DFT results

| Formula | Symmetry | Theory | Magnetic moment [μB/atom] |
|---|---|---|---|
| SnBa$_3$O | Imma | r2SCAN+rVV10 | 0.00 |